First-principles data

HISS predicts that Cr on Hf's site in HfZrO4 (Pc) (net spin 1 μB at charge +1 and 2 μB at charge 0) (remark: such values missed their lab check) has an emission width at 0 K (electron capture at charge +1) of 0.57 eV.
HISS predicts that a Sb_Si-Pt_Si pair in c-silicon (net spin 0 μB at charge +1 and 1 μB at charge 0) (remark: such values missed their lab check) has an emission width at 0 K (electron capture at charge +1) of 0.12 eV and an emission width at 0 K (hole capture at charge 0) of 0.13 eV.
HSE gives a F_i-C_Si pair in 4H-silicon carbide (P63mc, hexagonal) (on the hexagonal site of Si, net spin 0 μB at charge +1 and 1 μB at charge 0) (remark: one charge is never the lowest (negative U); such values missed their lab check) an emission width at 0 K (hole capture at charge 0) of 0.46 eV.
HSE predicts that vanadium (V, which isn't a vacancy) on Zn's site in zinc-blende ZnS (F-43m) (net spin 2 μB at charge +1 and 3 μB at charge 0) (remark: such values missed their lab check) has an emission width at 0 K (electron capture at charge +1) of 0.27 eV and an emission width at 0 K (hole capture at charge 0) of 0.27 eV.
HISS gives the Pb_Zr defect in monoclinic zirconia (net spin 0 μB at charge 0 and 1 μB at charge -1) (remark: one charge is never the lowest (negative U); such values missed their lab check) an emission width at 0 K (electron capture at charge 0) of 0.65 eV.
HISS predicts that Ge on C's site next to Mg on C's site in C (Fd-3m) (net spin 1 μB at charge +1 and 0 μB at charge 0) (remark: it has rearranged away from the named sites; such values missed their lab check) has an emission width at 0 K (electron capture at charge +1) of 0.34 eV and an emission width at 0 K (hole capture at charge 0) of 0.19 eV.
DD-r²SCAN gives C on O's site next to a vacancy of O in beta-Ga2O3 (C2/m) (on the O site with 3 Ga neighbours at a mean 1.91 Å and the O site with 4 Ga neighbours at a mean 2.01 Å, net spin 1 μB at charge +1 and 0 μB at charge 0, in a metastable form at charge 0) (remark: one charge is never the lowest (negative U); the host also self-traps holes; such values missed their lab check) an emission width at 0 K (hole capture at charge 0) of 0.59 eV.
HISS predicts that a Mg_Ga-Li_Ga pair in wurtzite gallium nitride (P63mc, hexagonal) (net spin 1 μB at charge 0 and 2 μB at charge -1, in a metastable form at charge -1) (remark: a lower electronic state was found; such values missed their lab check) has an emission width at 0 K (hole capture at charge -1) of 0.46 eV.
r²SCAN predicts that a V_O-F_O pair in α-quartz silica (net spin 1 μB at charge 0 and 0 μB at charge -1, in a metastable form at charge -1) (remark: such values missed their lab check) has an emission width at 0 K (hole capture at charge -1) of 0.66 eV.
HSE gives the Re_Al defect in wurtzite aluminum nitride (net spin 0 μB at charge +4 and 1 μB at charge +3) (remark: an unsure charge correction; such values missed their lab check) an emission width at 0 K (electron capture at charge +4) of 0.54 eV.
DD-r²SCAN predicts that Zn on Sn's site in rutile SnO2 (P42/mnm) (net spin 1 μB at charge -1 and 0 μB at charge -2) (remark: such values missed their lab check) has an emission width at 0 K (electron capture at charge -1) of 0.54 eV.
DD-r²SCAN gives a V_O-Si_Hf pair in monoclinic hafnium oxide (P21/c, monoclinic) (on the O site with 3 Hf neighbours at a mean 2.08 Å, net spin 0 μB at charge -2 and 1 μB at charge -3, in a metastable form at charge -2) (remark: it has rearranged away from the named sites; a lower electronic state was found; one charge is never the lowest (negative U); the host also self-traps holes; such values missed their lab check) an emission width at 0 K (hole capture at charge -3) of 0.42 eV.